Simulation summary

Nb2 O8 Ru1 V1 (Immm) by optB88-vdW (remark: doubtful: it includes the strain energy of another functional's geometry) => energy of mixing from RuNbO4 and VNbO4 in the Cmmm structure -6.064 meV/atom